Calculated properties

We ran r²SCAN on orthorhombic iron diboride (FeB<sub>2</sub>) (space group Pnma) and found that its crystallographic density D<sub>x</sub> is 6.06 g/cc, its E<sub>hull</sub> (compound itself excluded from the hull) is 40 meV per atom and its atomisation energy per atom is 5.82 eV atom⁻¹.
We ran r²SCAN on hexagonal Sn<sub>2</sub>Pt<sub>3</sub> (space group P6<sub>3</sub>/mmc) and found that its crystallographic density D<sub>x</sub> is 14.07 g/cc, its E<sub>hull</sub> (compound itself excluded from the hull) is 111 meV per atom, its atomisation energy per atom is 5.12 eV atom⁻¹ and its total DOS at the Fermi energy is 0.52 per eV per atom.
We ran HSEsol on tetragonal Al<sub>16</sub>BiPb<sub>7</sub>Te<sub>32</sub> (space group I422) and found that its crystallographic density D<sub>x</sub> is 5.94 g/cc and its E<sub>hull</sub> (compound itself excluded from the hull) is 28 meV per atom.
We ran r²SCAN+U on triclinic Mn<sub>2</sub>Ni<sub>3</sub>Li<sub>5</sub>O<sub>10</sub> (space group P-1) and found that its crystallographic density D<sub>x</sub> is 4.70 g/cc and its E<sub>hull</sub> (compound itself excluded from the hull) is 20 meV per atom.
We ran r²SCAN on monoclinic Pd<sub>2</sub>LiSb<sub>2</sub> (space group C2/m) and found that its crystallographic density D<sub>x</sub> is 7.86 g/cc, its E<sub>hull</sub> (compound itself excluded from the hull) is 34 meV per atom, its atomisation energy per atom is 3.48 eV atom⁻¹ and its total DOS at the Fermi energy is 0.27 per eV per atom.
We ran r²SCAN+rVV10 on monoclinic SrSb<sub>2</sub>P (space group C2/m) and found that its crystallographic density D<sub>x</sub> is 5.17 g/cc, its E<sub>hull</sub> (compound itself excluded from the hull) is 94 meV per atom, its atomisation energy per atom is 3.35 eV atom⁻¹ and its total DOS at the Fermi energy is 0.13 per eV per atom.
We ran r²SCAN on trigonal Al<sub>2</sub>Mg<sub>2</sub>Po<sub>5</sub> (space group P-3m1) and found that its crystallographic density D<sub>x</sub> is 6.33 g/cc, its E<sub>hull</sub> (compound itself excluded from the hull) is 54 meV per atom and its atomisation energy per atom is 2.86 eV atom⁻¹.
When cubic AgLi<sub>3</sub> (space group Fm-3m) is calculated with r²SCAN, the crystallographic density D<sub>x</sub> is 3.20 g/cc, the E<sub>hull</sub> (compound itself excluded from the hull) is -1 meV per atom, the atomisation energy per atom is 2.01 eV atom⁻¹ and the total DOS at the Fermi energy is 0.34 per eV per atom.
When monoclinic CuBSeS (space group Cc) is calculated with r²SCAN, the crystallographic density D<sub>x</sub> is 4.99 g/cc, the E<sub>hull</sub> (compound itself excluded from the hull) is 35 meV per atom and the atomisation energy per atom is 4.20 eV atom⁻¹.
We ran r²SCAN on trigonal Hf<sub>2</sub>C (space group P-3m1) and found that its crystallographic density D<sub>x</sub> is 12.41 g/cc, its E<sub>hull</sub> (compound itself excluded from the hull) is 47 meV per atom, its atomisation energy per atom is 7.51 eV atom⁻¹ and its total DOS at the Fermi energy is 0.57 per eV per atom.
We ran r²SCAN+rVV10 on trigonal Sn<sub>2</sub>Bi<sub>2</sub>Te<sub>5</sub> (space group P-3m1) and found that its crystallographic density D<sub>x</sub> is 7.11 g/cc, its E<sub>hull</sub> (compound itself excluded from the hull) is 3 meV per atom and its atomisation energy per atom is 3.00 eV atom⁻¹.
We ran r²SCAN+U+rVV10 on monoclinic V<sub>2</sub>In<sub>2</sub>O<sub>7</sub> (space group C2/m) and found that its crystallographic density D<sub>x</sub> is 5.06 g/cc and its E<sub>hull</sub> (compound itself excluded from the hull) is 50 meV per atom.
When tetragonal Mg<sub>4</sub>LaSr<sub>3</sub> (space group P4/mmm) is calculated with r²SCAN, the crystallographic density D<sub>x</sub> is 2.91 g/cc, the E<sub>hull</sub> (compound itself excluded from the hull) is 39 meV per atom, the atomisation energy per atom is 2.08 eV atom⁻¹ and the total DOS at the Fermi energy is 0.85 per eV per atom.
We ran r²SCANh on monoclinic Cd<sub>11</sub>Hg<sub>12</sub>CuO<sub>24</sub> (space group C2/m) and found that its crystallographic density D<sub>x</sub> is 9.21 g/cc and its E<sub>hull</sub> (compound itself excluded from the hull) is 11 meV per atom.
We ran r²SCAN on rhombohedral silver chromium disulfide (AgCrS<sub>2</sub>) (space group R3m) and found that its crystallographic density D<sub>x</sub> is 5.08 g/cc and its atomisation energy per atom is 3.79 eV atom⁻¹.
We ran r²SCAN+rVV10 on tetragonal Nb<sub>5</sub>Na<sub>2</sub>O<sub>9</sub> (space group P4/mmm) (spin polarization neglected) and found that its crystallographic density D<sub>x</sub> is 5.39 g/cc, its atomisation energy per atom is 6.40 eV atom⁻¹ and its total DOS at the Fermi energy is 0.238 per eV per atom.
When hexagonal Ta<sub>9</sub>Ni<sub>2</sub>S<sub>6</sub> (space group P-62m) is calculated with r²SCAN+rVV10, the crystallographic density D<sub>x</sub> is 10.78 g/cc, the E<sub>hull</sub> (compound itself excluded from the hull) is -18 meV per atom, the atomisation energy per atom is 6.93 eV atom⁻¹ and the total DOS at the Fermi energy is 0.33 per eV per atom.
We ran r²SCAN+rVV10 on tetragonal Ga<sub>2</sub>CuLiTe<sub>4</sub> (space group I-4) and found that its crystallographic density D<sub>x</sub> is 5.35 g/cc, its E<sub>hull</sub> (compound itself excluded from the hull) is 10 meV per atom and its atomisation energy per atom is 3.24 eV atom⁻¹.
When orthorhombic Li<sub>2</sub>KAs (space group Pmmn) is calculated with r²SCAN+rVV10, the crystallographic density D<sub>x</sub> is 2.32 g/cc, the E<sub>hull</sub> (compound itself excluded from the hull) is -13 meV per atom and the atomisation energy per atom is 2.52 eV atom⁻¹.
When Fe2Zn5 (space group P3m1) is calculated with r²SCAN, the crystallographic density D<sub>x</sub> is 7.65 g/cc, the E<sub>hull</sub> (compound itself excluded from the hull) is 15 meV per atom, the atomisation energy per atom is 2.40 eV atom⁻¹ and the total DOS at the Fermi energy is 0.32 per eV per atom.
We ran r²SCAN on B2AsP (space group I-42d) and found that its crystallographic density D<sub>x</sub> is 4.19 g/cc, its E<sub>hull</sub> (compound itself excluded from the hull) is 17 meV per atom and its atomisation energy per atom is 4.95 eV atom⁻¹.
We ran r²SCAN on monoclinic NbY<sub>2</sub>C<sub>2</sub> (space group C2/c) and found that its crystallographic density D<sub>x</sub> is 5.60 g/cc, its E<sub>hull</sub> (compound itself excluded from the hull) is -14 meV per atom, its atomisation energy per atom is 6.52 eV atom⁻¹ and its total DOS at the Fermi energy is 0.41 per eV per atom.
We ran r²SCAN+D4 on monoclinic Sb<sub>24</sub>BAs<sub>7</sub>S<sub>48</sub> (space group Cm) and found that its crystallographic density D<sub>x</sub> is 4.27 g/cc and its E<sub>hull</sub> (compound itself excluded from the hull) is 29 meV per atom.
When rhombohedral Mg<sub>17</sub>YBa (space group R3m) is calculated with r²SCAN, the crystallographic density D<sub>x</sub> is 2.22 g/cc, the E<sub>hull</sub> (compound itself excluded from the hull) is 15 meV per atom, the atomisation energy per atom is 1.90 eV atom⁻¹ and the total DOS at the Fermi energy is 0.48 per eV per atom.
We ran PBEsol on Ta11WSi24 (space group C2) and found that its crystallographic density D<sub>x</sub> is 9.24 g/cc, its E<sub>hull</sub> (compound itself excluded from the hull) is 7 meV per atom and its total DOS at the Fermi energy is 0.39 per eV per atom.
When NaInW2O8 (space group P2/c) is calculated with r²SCAN+rVV10, the crystallographic density D<sub>x</sub> is 7.21 g/cc, the E<sub>hull</sub> (compound itself excluded from the hull) is -41 meV per atom and the atomisation energy per atom is 5.91 eV atom⁻¹. In experiments on NaInW2O8 (P2/c), the density is 7.14 g/cm³ (X-ray density, X-ray diffraction).
We ran r²SCAN+rVV10 on Ni2SiTe2 (space group P63/mmc) and found that its crystallographic density D<sub>x</sub> is 6.68 g/cc, its E<sub>hull</sub> (compound itself excluded from the hull) is 70 meV per atom, its atomisation energy per atom is 4.20 eV atom⁻¹ and its total DOS at the Fermi energy is 0.39 per eV per atom.
We ran r²SCAN on HfNbSi (space group P4/nmm) and found that its crystallographic density D<sub>x</sub> is 9.35 g/cc, its E<sub>hull</sub> (compound itself excluded from the hull) is 31 meV per atom, its atomisation energy per atom is 6.56 eV atom⁻¹ and its total DOS at the Fermi energy is 0.40 per eV per atom.
We ran r²SCAN+D4 on monoclinic GeSiS<sub>3</sub> (space group P2<sub>1</sub>/c) and found that its crystallographic density D<sub>x</sub> is 2.79 g/cc and its E<sub>hull</sub> (compound itself excluded from the hull) is 23 meV per atom.
When SrRh6Sb4 (space group P-6m2) is calculated with r²SCAN, the crystallographic density D<sub>x</sub> is 9.76 g/cc, the E<sub>hull</sub> (compound itself excluded from the hull) is -13 meV per atom, the atomisation energy per atom is 4.66 eV atom⁻¹ and the total DOS at the Fermi energy is 0.53 per eV per atom.
When monoclinic strontium metagermanate (SrGeO<sub>3</sub>) (space group P2<sub>1</sub>/c) is calculated with r²SCAN, the crystallographic density D<sub>x</sub> is 4.66 g/cc, the E<sub>hull</sub> (compound itself excluded from the hull) is 22 meV per atom and the atomisation energy per atom is 5.34 eV atom⁻¹. When SrGeO3 (triclinic, P-1) is measured, the density is 4.47 g/cm³ (direct density measurement).
When Nb5Si3 (space group I4/mcm) is calculated with r²SCAN, the crystallographic density D<sub>x</sub> is 7.07 g/cc, the E<sub>hull</sub> (compound itself excluded from the hull) is -61 meV per atom, the atomisation energy per atom is 6.51 eV atom⁻¹ and the total DOS at the Fermi energy is 0.37 per eV per atom. Experimentally, it has a density of 7.11 g/cm³ (α, Cr5B3 type).